## F diffusion along the coincidence-site-lattice interface between Cu(111) and β-Si₃N₄(0001), lattices matched 9:1 by surface cells, in-plane rotation 0°, Si₃N₄ lattice strained to fit by -0.3% and -0.3%
DFT (r2SCAN) results
remark: this method missed its lab check; an idealized interface
diffusion barrier of the F_CuV_Cu pair along [-101]: 2.40 eV
diffusion barrier of the F_CuV_Cu pair along [1-21]: 2.40 eV
F_i migration barrier, [-101] direction: 2.24 eV
F_i migration barrier, [1-21] direction: 2.24 eV

## amorphous Si2N2O with 1.7 NH2, 3.4 OH and 3.4 NH per nm², O atom (in O2; bonded to O, and to Si of the surface) of reacted O3 (split into O2 (on Si) and H2NO (with NH2 from the slab, with no bond to the surface)), coverage 0.85 per nm²
HSE06 ΔSCF on r²SCAN+rVV10 geometries results
remark: not checked against measurements; one small patch, and a learned potential made the glass; the surface is metastable, as it has a lower form; other products may be lower
O 1s core-level shift with respect to O bound to another O in gaseous O₃: -3.81 eV

## bond scission in cyclo[CH(SiH₂)CHCHCHCH]* giving (Cp)* and SiH₂* on the Si-terminated (210) facet of HfSi (cell edges b < c < a)
rev-vdW-DF2 results
remark: this method missed its lab check
Ea from the adsorbed reactant: 0.37 eV

## Ruddlesden-Popper-type Sr₄Ti₃O₁₀ with calcium substituting for 1 of the strontium atoms in 2 formula units, zero stress, P1, axes of the ideal RP cell with a ≤ b
DFT (LDA) results
remark: the same calculation in r2SCAN+rVV10 missed its lab check; the cell is polar, so this may be a frozen ferroelectric's response
soft TO mode frequency for E ∥ a: 87 cm⁻¹
soft-mode frequency along the b axis: 134 cm⁻¹
soft-mode frequency along the c axis: 193 cm⁻¹
relative weight of the soft mode in the phonon part of the permittivity (E ∥ a): 0.18
relative contribution of the soft mode to the lattice dielectric constant along b: 0.25
Δε_soft/ε_ion along c: 0.16

## SiH₂Cl adsorbed on Ni-terminated δ-Ni₂Si(100) (axes b < a < c) precovered with 13.4 Si per nm², slab area 1.05 × 10⁻¹⁴ cm² per cell
rev-vdW-DF2 results
remark: the surface itself rearranges
net Bader charge of the adsorbate: -0.06 e
adsorption-induced work function shift Δφ: -0.15 eV
highest harmonic wavenumber of the adsorbate: 2158 cm⁻¹

## NH₂/NH-terminated a-Si₃N₄ (4.3 NH₂ nm⁻², 4.3 NH nm⁻²), etch step (*N)2Si(OH)2 + H2O(g) + H2O(g) → (*N)Si(OH)3 + *NH + H2O(g) (H2O breaking the Si-N back bond, with a second H2O as the proton's relay; once the site has reacted with 1 H2O), at the Si atom initially bonded to two O (1.65, 1.66 Å) and two N (1.74, 1.74 Å), 1.74 Å bond cleaved, 1.16 nm² surface cell
rev-vdW-DF2//r²SCAN+rVV10 results
remark: not checked against measurements; a better way to the gas may need less; its edge-sharing tetrahedra may be unusually reactive; one patch of a glass that a learned potential made; one site of one small amorphous model; the surface is metastable, as it has a lower form
energy required to desorb the volatile reaction product: 0.35 eV

## amorphous In-Ga-Zn-O (In:Ga:Zn = 4:1:1), Ga atom (bonded to 5 O at 1.87 to 2.07 Å), quenched, defect-free, sample ID 6
HSE06 on r²SCAN geometries results
remark: such values missed their lab check; a learned potential made the glass
C_Q(⁷¹Ga): -18.3 MHz

## bond-breaking step that turns adsorbed CH₃C(CH₂)CH₃ into adsorbed CH₃C(CH₂)CH₂ plus hydrogen adatom on Al/Ru-terminated RuAl(110)
harmonic transition-state theory on r²SCAN+rVV10//rev-vdW-DF2 results
remark: the same calculation in rev-vdW-DF2 missed its lab check on barriers; the slab's lower magnetic state isn't used
lg(k_fwd/s⁻¹) at 200 °C: 10.4
lg(k_fwd/s⁻¹) at 300 °C: 10.9
lg(k_fwd/s⁻¹) at 400 °C: 11.2
base-10 logarithm of the per-site reverse rate constant in s⁻¹ at 300 °C and unit coverages: 4.6
log₁₀ of the surface reaction probability per collision from the gas phase at 300 °C: 0.0

## diamond(111), with one H on each top C atom, ordered monolayer of the alkene C6H12 (C-H* + R-CH=CH2 → C-CH2CH2R*, R = butyl)
BEEF-vdW on rev-vdW-DF2 geometries results
remark: this kind of calculation missed its lab check
grafting density giving the lowest per-molecule energy (of 3.65, 4.56 and 5.21): 4.56 molecules/nm²

## 4H-SiC (space group P6₃mc), Si_C–Oᵢ, 4H host, h site of the C sublattice, -1 charge state, spin-1/2, near-Cs symmetry
PBEsol on HSE06 geometries results
remark: this charge is never the stable one
net unpaired spin on all carbon atoms combined: 0.24 electrons
net unpaired spin on all oxygen atoms combined: 0.12 electrons
net unpaired spin on all silicon atoms combined: 0.64 electrons

## the aqueous cleavage of the Si-N bond of Si(NH2)3-NH2 (a cluster model of silicon nitride) by H3PO4, 4 further explicit waters, etchant at 1 mol/L, associative path
ωB97M-V/SMD//B3LYP-D4 results
remark: this method missed its lab check
electronic energy ΔE of the third reaction intermediate (adduct) measured from the separated reactants: -160.9 kJ/mol
electronic energy of the fourth transition state relative to the separated reactants (Si-O forms): -123.7 kJ/mol
relative electronic energy of intermediate 4 (adduct, separated reactants = 0): -193.1 kJ/mol
fifth transition-state electronic energy relative to separated reactants (H-transfer step): -164.2 kJ/mol
relative electronic energy of adduct IM5 (separated reactants as zero): -223.6 kJ/mol
relative electronic energy of TS6 (Si-N breaking) vs. separated reactants: -161.2 kJ/mol

## ordered Hf₀.₅Zr₀.₅O₂ (space group Pc), Y_Zr–Va_O, on the O sublattice with 1 Hf and 2 Zr neighbours, average bond length 2.11 Å, total magnetization 0 μB for q = -1 and 1 μB for q = -2, in a metastable structure at q = -1
DD-r²SCAN + one-dimensional multiphonon theory with HSE06 coupling results
remark: one charge is never the lowest (negative U); the pair isn't bound at some charges; such values missed their lab check badly, and real capture can be far faster
direct MPE electron capture cross section at 300 K (initial charge -1): 5.1e-17 cm²

## diamond-cubic Ge (space group Fd-3m), vacancy of Ge next to a vacancy of Ge, net spin 1 μB at charge -1 and 2 μB at charge -2
DD-r²SCAN results
remark: the spin is unsure; a lower electronic state was found; less sure for a partly filled level; depends on the cell's size; other motions may carry the capture; such barriers missed their lab check, and real ones can be far lower
Marcus barrier height for hole trapping at the defect with charge -2: 0.94 eV

## SiO₂/GaN(1-100) stack, Ga atom (bonded to 3 N at 1.99 to 2.02 Å; 0.0 Å from the defect's centre; 0.6 Å into the GaN from the interface) at a Ga dangling bond (backed by three N) (charge 0; spin moment 1 μB; 0.6 Å into the GaN from the interface) in a stack
PBEsol ΔSCF on HSE06 geometries results
remark: atoms' shifts narrowly missed their lab check; one small model of the interface
initial-state contribution to the Ga 2p core-level shift relative to the mean line position inside defect-free GaN: -0.20 eV
ΔEB(Ga 2p), final-state component, referred to the average line inside the GaN in the defect-free structure: -0.03 eV

## amorphous indium-gallium oxide (1:1 In:Ga), In atom (bonded to 6 O at 2.06 to 2.40 Å), quenched, defect-free, sample ID 8
DFT (r2SCAN) results
remark: such values missed their lab check, which had only other elements; a learned potential made the glass
QCC C_Q for In-115: -219 MHz
electric field gradient asymmetry parameter: 0.85

## GaN(0001) with co-adsorbed H on surrounding sites, reaction H2O(g) + C2H5* → OH* + C2H6(g) (exchange with a surface group; the molecule's H atom bonds to the surface group's C atom, and the rest of the molecule stays on the surface) at a surface Ga atom, 3/4 ML H, with an H-terminated Ga neighbour, 1.05 nm² supercell
rev-vdW-DF2//r²SCAN+rVV10 results
remark: not checked against measurements
ΔE_ads before reaction (negative if bound): -1.18 eV
energy change on going from the separated reactants to the separated products: -0.51 eV
reaction energy to the adsorbed product state, referenced to the separated reactants, before desorption: -0.90 eV
energy cost of desorbing the gaseous product from the surface: 0.39 eV